DFT results

formula & space group & functional & imaginary part of the interband dielectric function at 0.5 eV & imaginary part of the interband dielectric function at 0.75 eV & imaginary part of the interband dielectric function at 1 eV & imaginary part of the interband dielectric function at 1.25 eV & imaginary part of the interband dielectric function at 1.5 eV & imaginary part of the interband dielectric function at 2 eV \\
\hline
Mo5 V1 W2 & I4/mmm, #139 & r²SCAN & 21 & 21 & 28 & 31 & 31 & 26 \\